Relaxed structures from a DFT study of these cases:
- C on O's site with added H near the interface of amorphous Al2O3 on amorphous InGaZn4O7
- C on O's site near the interface of amorphous Al2O3 on amorphous InGaZn4O7

They can include metastable forms and reference structures, such as a clean host or a free molecule. Learned potentials proposed many of the starting structures, and made any amorphous part.

A periodic cell (Al52CGa11In11O154Zn44, charge +4), relaxed in r2SCAN:
273
Lattice="11 0 0 0 11 0 0 0 25.5228" pbc="T T T"
Al 3.607 1.299 0.029
O 0.325 6.093 0.022
O 2.184 0.258 0.078
Zn 0.505 1.226 0.064
O 5.482 3.802 0.149
Zn 3.528 4.229 0.136
O 8.6 7.762 0.218
Al 10.614 4.521 0.316
Zn 5.175 8.784 0.439
Ga 6.652 0.487 0.475
Zn 10.582 7.874 0.493
In 7.534 5.831 0.64
O 7.038 9.726 0.63
O 3.276 8.779 0.723
O 3.091 5.718 1.27
Zn 8.655 2.239 1.365
O 5.981 7.253 1.42
O 3.958 1.857 1.688
O 10.439 1.462 1.767
O 7.769 3.856 2.004
O 6.847 1.331 2.102
O 10.848 4.41 2.115
Zn 1.322 5.833 2.129
In 5.725 3.168 2.212
In 7.762 8.391 2.166
O 0.756 7.695 2.286
Zn 4.496 6.502 2.373
O 8.431 6.457 2.536
Zn 2.387 8.809 2.457
Zn 10.731 10.783 2.65
Ga 3.036 0.919 2.987
O 1.693 10.588 3.042
Zn 0.367 2.697 3.079
O 9.54 9.277 3.1
O 4.939 4.846 3.306
In 9.004 4.716 3.482
O 3.813 7.918 3.608
O 6.966 9.585 3.708
Zn 6.278 0.598 3.767
O 2.173 2.368 3.816
Zn 10.601 7.735 3.839
O 4.368 10.936 3.838
O 2.002 5.505 4.283
Zn 5.167 9.086 4.334
O 5.295 2.412 4.482
Ga 8.639 10.223 4.496
In 3.448 3.879 4.607
O 10.316 0.251 4.659
O 10.253 3.289 4.668
Zn 5.898 5.703 4.779
O 9.964 6.179 4.897
Zn 2.59 7.28 4.945
Zn 1.099 10.454 5.015
O 7.621 4.7 5.147
O 7.654 0.644 5.269
O 0.892 8.486 5.269
Zn 4.354 0.847 5.582
In 0.456 4.809 5.555
O 6.703 7.14 5.717
Zn 9.514 1.705 5.76
O 4.754 4.629 6.076
Ga 8.394 6.341 6.06
O 2.514 0.176 6.226
In 6.515 3.18 6.154
O 8.957 9.376 6.181
O 5.265 9.707 6.193
O 1.95 3.607 6.529
C 9.14 8.24 6.665
O 3.058 7.869 6.808
Zn 6.755 10.896 6.889
Zn 1.732 1.739 6.991
O 5.443 1.469 7.126
Zn 6.041 8.168 7.201
Zn 3.578 9.748 7.17
O 8.255 2.387 7.255
In 0.982 7.928 7.293
O 10.845 1.532 7.402
O 0.779 5.85 7.432
O 8.702 5.524 7.734
O 9.894 8.245 7.761
Zn 4.651 4.864 7.95
O 6.296 4.021 8.342
Ga 1.787 4.193 8.332
Zn 9.745 2.933 8.364
O 6.937 9.566 8.392
Zn 4.203 1.396 8.648
O 5.369 6.846 8.551
Zn 3.429 7.081 8.567
Zn 0.039 0.342 8.79
Zn 7.006 2.292 8.808
Zn 10.253 5.863 8.759
O 2.534 2.397 8.888
Zn 7.171 5.64 8.888
O 3.964 10.444 8.93
O 3.146 5.192 9.12
O 0.116 4.028 9.24
O 1.912 8.098 9.296
In 8.515 8.746 9.563
O 9.657 10.445 9.746
O 5.737 1.407 9.997
Zn 5.722 10.257 10.01
O 8.63 2.261 10.118
O 1.217 0.136 10.246
O 10.249 7.193 10.181
O 7.539 7.026 10.297
Zn 5.605 7.291 10.484
In 2.836 9.743 10.613
Ga 0.974 7.364 10.782
Ga 8.587 0.535 10.866
In 2.197 1.879 10.991
Zn 0.33 4.414 11.238
Zn 3.446 5.158 11.246
O 4.683 8.844 11.157
O 7.36 10.196 11.158
Ga 5.405 2.499 11.44
O 6.567 3.966 11.378
Ga 8.325 3.55 11.456
O 1.622 5.821 11.519
Zn 10.882 10.185 11.512
O 3.743 3.269 11.587
O 9.498 4.917 11.693
O 3.5 0.396 11.766
Zn 8.903 6.896 11.786
O 1.235 8.837 11.854
O 4.931 6.195 11.98
O 0.656 2.731 12.112
O 9.722 0.486 12.287
O 9.438 8.652 12.545
Zn 6.404 5.336 12.875
O 8.392 2.581 13.031
Zn 4.716 7.926 13.003
O 5.663 1.578 13.105
Zn 7.821 9.633 13.051
Ga 10.196 2.049 13.235
Al 4.12 0.556 13.391
O 8.03 6.242 13.593
Zn 0.075 8.516 13.591
Zn 9.719 5.316 13.796
O 2.996 7.57 13.89
Zn 4.257 3.337 14.068
O 6.385 8.36 14.052
O 3.199 1.717 14.223
Ga 7.005 2.363 14.235
Zn 1.571 2.715 14.18
O 2.648 4.476 14.227
O 0.273 6.641 14.222
O 4.238 9.997 14.285
O 0.27 1.237 14.404
O 10.474 3.708 14.392
O 6.128 4.061 14.354
Al 2.086 6.146 14.352
O 7.208 10.691 14.577
O 1.21 9.625 14.726
Al 7.571 7.331 14.991
Al 2.845 8.985 14.95
Al 5.792 9.789 15.257
Al 0.342 10.961 15.534
O 7.758 1.886 15.828
O 9.11 7.774 15.823
O 9.678 10.405 15.925
Al 8.102 0.178 16.014
O 4.254 5.66 16.016
Al 10.723 3.753 16.137
Al 5.851 4.787 16.097
O 1.76 6.037 16.125
Al 0.08 6.756 16.086
O 4.543 3.22 16.168
Al 2.949 4.346 16.241
O 6.723 6.394 16.176
O 1.462 3.223 16.27
O 5.322 0.15 16.545
O 10.065 5.393 16.568
O 3.162 8.49 16.581
O 6.432 8.905 16.674
O 0.898 0.473 17.037
O 7.361 4.167 16.986
Al 9.71 8.976 16.988
Al 4.812 1.761 17.144
O 0.323 8.238 17.062
O 9.813 2.847 17.263
Al 3.465 6.428 17.474
Al 1.573 1.938 17.557
Al 7.92 2.537 17.581
Al 8.546 5.332 17.579
O 7.717 0.013 17.75
Al 6.383 7.442 17.791
Al 1.918 8.671 17.845
O 3.254 1.515 17.954
O 3.039 4.678 17.992
Al 6.068 10.235 17.998
O 6.132 2.347 18.222
O 5.011 6.488 18.434
O 7.765 6.595 18.541
O 2.409 7.207 18.64
O 9.45 9.423 18.68
O 1.052 2.895 18.941
O 2.207 10.04 18.87
O 8.753 1.895 19.134
Al 10.171 3.055 19.143
O 9.144 4.559 19.115
O 5.896 8.782 19.053
O 5.087 0.137 19.33
Al 8.922 0.131 19.272
Al 3.32 0.341 19.29
Al 2.458 4.13 19.545
Al 5.713 3.091 19.751
O 3.909 3.074 20.145
O 6.428 4.689 20.079
O 1.091 5.278 20.073
Al 5.153 5.913 20.112
O 0.694 8.389 20.136
Al 9.968 8.489 20.079
Al 8.15 5.609 20.175
O 10.66 0.239 20.288
Al 1.964 6.943 20.341
Al 1.167 10.12 20.439
O 9.295 6.98 20.482
Al 4.979 8.634 20.577
O 7.734 10.759 20.568
O 3.529 5.566 20.669
O 2.428 0.414 20.821
Al 6.098 0.327 20.895
O 10.498 3.04 20.977
O 3.251 8.323 20.982
O 5.897 2.057 21.171
O 5.76 7.15 21.251
Al 0.503 4.401 21.459
Al 10.714 1.43 21.68
O 9.513 9.161 21.674
O 5.248 9.972 21.66
Al 4.262 2.596 21.879
O 8.338 5.53 22.038
O 2.106 3.761 22.068
O 1.774 6.62 22.168
Al 9.013 7.271 22.221
Al 8.395 10.462 22.242
O 0.981 9.968 22.375
O 9.201 1.118 22.516
Al 3.211 5.307 22.508
Al 2.34 0.283 22.601
Al 2.829 8.127 22.718
O 3.945 1.129 22.816
O 4.656 4.082 22.825
O 6.807 0.303 22.98
O 1.031 1.55 22.971
O 10.747 4.81 23.02
Al 5.937 7.247 23.13
O 7.622 7.9 23.052
Al 8.916 4.55 23.34
O 4.111 6.88 23.305
O 10.4 7.47 23.341
O 7.498 3.369 23.384
Al 10.601 9.283 23.404
Al 5.055 10.533 23.394
Al 7.858 1.655 23.52
O 3.236 9.83 23.518
Al 1.586 3.226 23.774
Al 0.777 6.348 23.764
O 8.959 9.947 23.912
Al 5.997 4.201 23.997
O 2.268 5.089 24.124
O 5.766 8.883 24.113
O 6.436 5.877 24.247
O 1.863 7.862 24.25
Al 7.733 8.869 24.588
O 2.952 2.677 24.765
Al 2.105 9.524 25.049
O 5.039 0.36 25.105
O 0.331 3.102 25.086
O 9.009 4.707 25.117
O 0.278 9.567 25.133
O 8.009 1.452 25.244
Zn 3.184 6.811 25.197

A periodic cell (Al52CGa11In11O154Zn44, charge +3, net moment 1 μB), relaxed in r2SCAN:
273
Lattice="11 0 0 0 11 0 0 0 25.5228" pbc="T T T"
Zn 2.525 6.784 0.036
O 2.19 0.298 0.082
Zn 0.55 1.33 0.094
Al 3.623 1.333 0.081
Zn 3.623 4.336 0.08
O 5.617 3.972 0.151
O 8.559 7.664 0.249
Al 10.663 4.615 0.299
Zn 10.594 7.908 0.363
Zn 5.097 8.643 0.353
Ga 6.667 0.541 0.493
In 7.343 5.719 0.459
O 7.015 9.757 0.578
O 3.219 8.765 0.72
Zn 8.645 2.364 1.409
O 3.041 5.618 1.43
O 6.035 7.174 1.416
O 3.998 1.903 1.729
O 10.469 1.665 1.79
In 7.787 8.489 2.033
O 6.909 1.424 2.118
O 7.759 4.145 2.066
O 10.802 4.586 2.123
O 0.735 7.683 2.118
In 5.714 3.258 2.287
Zn 4.475 6.549 2.415
Zn 1.366 5.833 2.493
Zn 2.317 8.868 2.466
Zn 10.881 0.024 2.708
O 9.463 9.668 2.876
Ga 3.068 0.955 3.059
Zn 0.394 2.841 3.124
O 1.745 10.628 3.077
O 4.931 4.949 3.428
O 8.699 6.962 3.44
In 9.082 4.852 3.532
O 3.649 7.902 3.598
Zn 10.492 8.021 3.55
O 4.496 0.02 3.789
O 2.181 2.43 3.804
O 6.873 9.094 3.785
Zn 6.308 0.799 3.86
Zn 4.962 9.116 4.29
O 5.51 2.576 4.425
O 1.974 5.48 4.391
Ga 8.895 10.365 4.554
O 10.28 3.457 4.707
In 3.456 3.821 4.69
O 10.458 0.385 4.762
Ga 7.724 7.825 4.882
Zn 5.61 5.752 5.025
O 0.696 8.269 5.037
Zn 2.471 7.343 5.106
O 7.656 0.525 5.236
Zn 1.015 10.265 5.334
Zn 4.385 0.455 5.744
O 7.828 4.678 5.662
O 8.97 8.899 5.67
In 0.562 4.817 5.79
O 9.593 5.965 5.757
Zn 9.598 1.778 5.929
O 6.505 7.064 5.929
O 2.55 0.216 6.115
O 5.243 9.695 6.112
O 4.693 4.525 6.22
In 6.404 3.078 6.337
C 8.696 5.284 6.401
O 1.953 3.546 6.682
O 3.32 7.766 6.784
In 10.583 8.065 6.934
Zn 6.762 10.747 6.889
Zn 1.666 1.61 6.991
O 5.441 1.361 7.118
O 8.245 2.328 7.29
Zn 5.381 8.165 7.304
O 0.761 6.208 7.389
O 0.863 9.646 7.375
Zn 2.85 9.595 7.447
O 10.838 1.475 7.529
O 8.755 5.219 7.678
Zn 4.626 4.979 8.11
Zn 2.518 6.805 8.232
O 6.287 3.986 8.385
O 6.818 9.568 8.42
Zn 4.215 1.151 8.649
Zn 9.81 2.694 8.593
Ga 1.905 3.791 8.557
O 5.419 6.715 8.587
Zn 0.128 10.868 8.665
Zn 10.475 5.826 8.843
O 2.531 2.098 8.935
Zn 7.008 2.255 8.906
In 8.588 8.526 8.877
O 3.922 10.253 8.915
Zn 7.101 5.629 8.955
O 3.029 5.069 9.202
O 0.186 3.998 9.294
O 9.551 10.258 9.695
O 2.389 7.752 9.846
O 5.675 1.356 9.973
O 8.636 2.195 10.129
Zn 5.81 10.198 10.084
O 7.628 7.038 10.18
O 1.232 10.944 10.266
O 10.521 6.931 10.371
Zn 5.553 7.314 10.412
In 2.913 9.605 10.711
Ga 8.636 0.414 10.85
In 2.13 1.672 11.055
Ga 1.171 7.241 11.098
Zn 3.484 5.067 11.303
O 4.846 8.864 11.276
O 6.535 3.838 11.394
Zn 0.33 4.42 11.361
Zn 10.821 9.978 11.399
O 7.192 10.53 11.414
Ga 5.343 2.382 11.456
O 3.678 3.15 11.531
Ga 8.298 3.451 11.491
O 9.455 4.827 11.67
Zn 8.933 6.986 11.671
O 3.514 0.31 11.839
O 4.969 6.147 11.929
O 1.705 5.705 12.042
O 1.222 8.806 12.043
O 9.889 0.482 12.164
O 0.704 2.707 12.151
O 9.392 8.686 12.564
Zn 6.418 5.283 12.833
O 8.4 2.454 13.039
Zn 4.755 7.844 13.013
Zn 7.747 9.627 13.029
O 5.591 1.587 13.191
Ga 10.223 1.982 13.208
Al 4.094 0.487 13.469
O 8.012 6.251 13.518
Zn 9.673 5.304 13.716
Zn 10.987 8.585 13.663
O 3.003 7.499 13.838
Al 1.983 6.045 14.01
Zn 4.303 3.223 14.121
O 0.176 6.653 14.138
O 6.388 8.343 14.079
Ga 7.02 2.321 14.244
Zn 1.6 2.687 14.163
O 2.732 4.406 14.205
O 3.177 1.619 14.342
O 10.456 3.712 14.342
O 4.227 9.928 14.341
O 6.195 4.044 14.355
O 0.258 1.24 14.454
O 7.208 10.684 14.611
O 1.227 9.585 14.828
Al 7.604 7.306 14.936
Al 2.846 8.867 14.935
Al 5.801 9.76 15.253
Al 0.376 10.963 15.573
O 7.779 1.872 15.847
O 9.114 7.795 15.78
O 1.745 5.989 15.905
O 9.706 10.401 15.95
Al 8.127 0.165 16.019
O 4.324 5.7 15.981
Al 0.108 6.725 15.99
Al 10.719 3.76 16.079
Al 2.919 4.464 16.125
Al 5.879 4.779 16.07
O 4.592 3.245 16.164
O 1.46 3.255 16.232
O 6.828 6.371 16.183
O 5.32 0.15 16.546
O 10.063 5.399 16.528
O 3.183 8.369 16.581
O 6.417 8.9 16.68
O 7.361 4.155 17.011
Al 9.733 8.946 16.969
O 0.889 0.506 17.083
Al 4.827 1.776 17.113
O 0.327 8.168 17.059
O 9.834 2.861 17.241
Al 3.535 6.508 17.402
Al 1.593 1.987 17.505
Al 8.546 5.351 17.527
Al 7.939 2.537 17.569
O 7.726 0 17.756
Al 6.435 7.453 17.773
Al 1.913 8.631 17.821
O 3.264 1.535 17.923
O 3.037 4.749 17.895
Al 6.073 10.236 17.969
O 6.147 2.319 18.226
O 5.049 6.526 18.405
O 7.8 6.605 18.54
O 2.434 7.189 18.624
O 9.474 9.423 18.664
O 2.212 10.018 18.83
O 1.083 2.932 18.906
O 8.78 1.9 19.116
Al 10.195 3.066 19.099
O 9.177 4.573 19.087
O 5.957 8.807 19.052
Al 8.933 0.134 19.247
Al 3.304 0.339 19.226
O 5.061 0.111 19.309
Al 2.475 4.168 19.426
Al 5.72 3.114 19.72
O 3.91 3.127 20.077
O 6.45 4.702 20.062
O 1.138 5.274 20.063
Al 8.186 5.622 20.133
Al 5.19 5.945 20.068
O 0.721 8.395 20.143
Al 9.996 8.505 20.06
O 10.671 0.237 20.267
Al 2.015 6.948 20.318
Al 1.183 10.131 20.403
O 9.323 6.998 20.463
Al 5.014 8.675 20.546
O 3.571 5.61 20.641
O 7.741 10.806 20.568
O 2.436 0.436 20.778
Al 6.083 0.351 20.816
O 10.538 3.017 20.954
O 3.286 8.37 20.962
O 5.861 2.064 21.139
O 5.831 7.19 21.176
Al 0.579 4.348 21.42
Al 10.749 1.412 21.671
O 9.512 9.187 21.656
O 5.3 10.001 21.663
Al 4.199 2.624 21.811
O 8.371 5.539 22.008
O 2.186 3.756 22.079
O 1.812 6.633 22.13
Al 9.011 7.29 22.181
Al 8.384 10.479 22.234
O 0.965 10.049 22.349
O 9.248 1.104 22.541
Al 3.284 5.358 22.487
Al 2.353 0.311 22.566
Al 2.933 8.113 22.71
O 3.946 1.158 22.784
O 4.678 4.072 22.778
O 6.84 0.325 23.043
O 1.066 1.594 22.982
O 10.797 4.825 22.96
Al 5.937 7.261 23.032
O 7.628 7.912 23.029
O 4.171 6.881 23.171
Al 8.973 4.559 23.293
O 10.397 7.5 23.301
Al 10.604 9.322 23.348
O 7.56 3.366 23.357
Al 5.073 10.599 23.381
O 3.258 9.866 23.501
Al 7.917 1.654 23.551
Al 0.774 6.371 23.618
Al 1.669 3.263 23.787
Al 6.031 4.184 23.881
O 8.953 9.93 23.916
O 2.335 5.122 24.115
O 6.459 5.864 24.077
O 5.77 8.882 24.096
O 1.884 7.902 24.179
Al 7.696 8.87 24.551
O 3.036 2.727 24.794
Al 2.116 9.571 25
O 5.056 0.421 25.111
O 0.408 3.195 25.102
O 9.046 4.751 25.087
O 0.29 9.587 25.072
O 8.04 1.524 25.288
O 0.387 6.154 25.416

A periodic cell (Al52CGa11In11O154Zn44, charge +3, net moment 1 μB), relaxed in r2SCAN:
273
Lattice="11 0 0 0 11 0 0 0 25.5228" pbc="T T T"
O 2.16 0.275 0.056
Zn 0.54 1.325 0.117
Al 3.598 1.307 0.058
O 5.544 3.934 0.145
Zn 3.561 4.324 0.092
Zn 2.429 6.798 0.117
Al 10.618 4.602 0.304
O 8.534 7.618 0.322
Zn 10.574 7.892 0.405
Zn 5.089 8.617 0.41
Ga 6.633 0.48 0.507
In 7.299 5.664 0.461
O 3.202 8.751 0.737
O 6.983 9.693 0.654
Zn 8.611 2.34 1.35
O 2.947 5.584 1.448
O 6.028 7.113 1.504
O 3.96 1.853 1.706
O 10.422 1.631 1.785
O 7.704 4.071 1.935
O 6.879 1.394 2.116
O 10.706 4.56 2.122
O 0.758 7.661 2.125
In 7.782 8.409 2.132
In 5.637 3.17 2.314
Zn 4.412 6.47 2.449
Zn 1.278 5.788 2.535
Zn 2.353 8.872 2.518
Zn 10.803 0.006 2.748
O 9.497 9.562 2.906
Ga 3.089 0.911 3.073
Zn 0.365 2.839 3.099
O 1.696 10.626 3.103
O 4.737 4.777 3.345
In 8.906 4.673 3.558
O 3.638 7.842 3.618
Zn 10.544 7.973 3.584
O 4.483 10.788 3.617
O 8.832 6.832 3.666
Zn 6.266 0.597 3.769
O 2.135 2.404 3.764
O 7.081 9.121 3.928
Zn 5.064 8.945 4.413
O 5.178 2.303 4.453
O 1.754 5.481 4.467
Ga 8.779 10.22 4.584
O 10.246 3.398 4.659
In 3.296 3.845 4.727
O 10.363 0.292 4.787
O 7.333 4.399 4.835
Zn 5.753 5.526 4.873
O 0.742 8.344 5.05
Zn 2.467 7.299 5.126
Ga 7.816 7.599 5.108
O 7.597 0.507 5.196
Zn 1.094 10.364 5.229
O 6.074 7.269 5.491
Zn 4.452 0.695 5.566
Zn 9.585 1.744 5.884
In 0.278 4.882 5.891
O 8.963 8.849 5.86
O 2.613 0.397 5.992
In 6.47 3.076 6.163
O 4.644 4.489 6.161
O 5.053 9.833 6.166
O 8.4 6.318 6.644
O 1.838 3.696 6.675
O 3.318 7.802 6.784
Zn 6.705 10.792 6.85
Zn 1.669 1.732 6.876
C 9.251 5.436 6.891
In 10.732 8.29 6.971
O 5.53 1.439 7.141
O 8.278 2.356 7.2
Zn 5.375 8.167 7.215
Zn 3.081 9.749 7.253
O 1.025 9.824 7.364
O 10.883 1.634 7.513
O 0.711 6.428 7.461
Zn 4.744 5.057 7.997
O 9.173 4.948 8.114
O 6.422 4.099 8.243
Zn 2.544 6.913 8.262
O 6.8 9.571 8.329
Zn 9.823 2.902 8.501
Ga 2.032 3.847 8.544
O 5.547 6.777 8.529
Zn 0.294 0.067 8.637
Zn 4.296 1.227 8.614
Zn 7.029 2.341 8.782
Zn 7.273 5.74 8.806
O 2.625 2.148 8.895
O 3.957 10.338 8.912
O 3.154 5.152 9.136
Zn 10.743 5.859 9.098
In 8.46 8.802 9.299
O 0.41 4.03 9.432
O 9.71 10.435 9.615
O 2.47 7.755 9.94
O 5.797 1.405 9.978
Zn 5.772 10.264 10.009
O 8.682 2.302 10.077
O 7.673 7.072 10.224
O 1.286 0.039 10.302
O 10.554 7.174 10.405
Zn 5.574 7.336 10.369
In 2.952 9.668 10.68
Ga 8.7 0.537 10.757
In 2.225 1.756 11.034
O 7.445 10.248 11.088
Zn 3.521 5.16 11.218
Ga 1.213 7.338 11.191
O 4.897 8.913 11.244
Ga 5.41 2.462 11.427
Ga 8.357 3.551 11.447
O 6.589 3.922 11.369
Zn 10.892 10.106 11.442
O 3.744 3.236 11.513
Zn 0.446 4.403 11.455
O 9.559 4.897 11.656
Zn 8.985 6.994 11.725
O 3.61 0.37 11.789
O 4.995 6.206 11.906
O 1.748 5.763 12.064
O 1.281 8.924 12.091
O 9.813 0.517 12.189
O 0.761 2.676 12.2
O 9.441 8.718 12.584
Zn 6.432 5.333 12.819
O 8.429 2.558 13.01
Zn 4.767 7.896 12.98
Zn 7.792 9.669 12.97
O 5.674 1.596 13.132
Ga 10.23 2.017 13.225
Al 4.166 0.514 13.427
O 8.044 6.258 13.522
Zn 9.709 5.325 13.741
Zn 0.014 8.624 13.693
O 3.031 7.525 13.849
Al 2.021 6.067 14.041
O 6.416 8.359 14.048
Zn 4.313 3.273 14.088
Ga 7.05 2.38 14.218
Zn 1.625 2.654 14.188
O 2.722 4.411 14.22
O 0.209 6.679 14.153
O 3.238 1.644 14.29
O 6.184 4.076 14.333
O 4.255 9.95 14.311
O 10.477 3.724 14.352
O 0.251 1.232 14.461
O 7.229 10.69 14.56
Al 7.61 7.321 14.933
Al 2.872 8.899 14.94
O 1.25 9.61 14.861
Al 5.827 9.764 15.227
Al 0.367 10.97 15.598
O 7.786 1.879 15.816
O 9.12 7.787 15.786
O 1.766 6.005 15.932
O 9.7 10.393 15.946
Al 8.124 0.169 15.995
O 4.317 5.695 15.984
Al 0.125 6.734 16.006
Al 10.734 3.761 16.091
Al 2.932 4.446 16.137
Al 5.879 4.791 16.065
O 1.47 3.243 16.239
O 4.593 3.245 16.151
O 6.803 6.386 16.16
O 5.337 0.153 16.525
O 10.083 5.402 16.535
O 3.197 8.39 16.585
O 6.44 8.908 16.662
O 7.37 4.16 16.987
Al 9.722 8.944 16.976
O 0.861 0.521 17.109
Al 4.827 1.774 17.099
O 0.327 8.184 17.062
O 9.828 2.867 17.241
Al 3.517 6.5 17.402
Al 1.594 1.988 17.529
Al 8.563 5.338 17.534
Al 7.934 2.533 17.557
O 7.726 0.013 17.738
Al 6.426 7.449 17.759
Al 1.917 8.639 17.817
O 3.267 1.516 17.913
O 3.037 4.736 17.906
Al 6.075 10.239 17.961
O 6.144 2.321 18.211
O 5.038 6.524 18.401
O 7.79 6.593 18.522
O 2.416 7.187 18.618
O 9.454 9.416 18.668
O 2.204 10.018 18.835
O 1.076 2.933 18.921
O 5.944 8.801 19.034
O 8.77 1.896 19.11
Al 10.186 3.057 19.105
O 9.171 4.567 19.092
Al 8.922 0.131 19.249
Al 3.304 0.335 19.236
O 5.063 0.107 19.312
Al 2.48 4.178 19.453
Al 5.709 3.091 19.72
O 6.435 4.685 20.049
O 3.9 3.095 20.075
O 1.113 5.274 20.061
Al 8.163 5.613 20.13
Al 5.174 5.927 20.06
O 0.698 8.39 20.148
Al 9.972 8.501 20.072
O 10.652 0.225 20.272
Al 1.987 6.946 20.315
Al 1.167 10.123 20.408
O 9.287 6.997 20.466
Al 5.001 8.65 20.534
O 3.551 5.577 20.624
O 7.733 10.789 20.569
Al 6.076 0.328 20.84
O 2.425 0.422 20.786
O 10.512 3 20.956
O 3.271 8.344 20.956
O 5.852 2.045 21.141
O 5.827 7.169 21.169
Al 0.555 4.336 21.413
Al 10.723 1.397 21.68
O 9.489 9.169 21.674
O 5.283 9.964 21.663
Al 4.183 2.597 21.811
O 8.35 5.513 22
O 2.161 3.741 22.064
O 1.796 6.619 22.126
Al 8.992 7.263 22.193
Al 8.362 10.454 22.249
O 0.939 10.039 22.359
Al 3.259 5.335 22.485
Al 2.329 0.295 22.577
O 9.223 1.08 22.553
Al 2.921 8.083 22.712
O 3.93 1.133 22.79
O 4.649 4.049 22.769
O 6.81 0.298 23.018
O 1.042 1.585 22.978
O 10.777 4.799 22.957
Al 5.92 7.232 23.04
O 4.159 6.852 23.149
O 7.617 7.862 23.07
Al 8.946 4.531 23.285
O 10.385 7.474 23.299
O 7.522 3.342 23.366
Al 10.581 9.295 23.364
Al 5.05 10.557 23.386
Al 7.875 1.63 23.544
O 3.241 9.836 23.498
Al 0.765 6.346 23.626
Al 1.633 3.256 23.783
Al 5.982 4.151 23.897
O 8.917 9.893 23.939
O 2.295 5.1 24.108
O 6.42 5.831 24.091
O 5.757 8.847 24.132
O 1.879 7.871 24.187
Al 7.678 8.822 24.599
O 2.996 2.707 24.789
Al 2.099 9.541 25.004
O 5.035 0.382 25.106
O 0.374 3.182 25.111
O 9.02 4.743 25.064
O 0.27 9.546 25.081
O 7.993 1.456 25.274
O 0.351 6.139 25.423
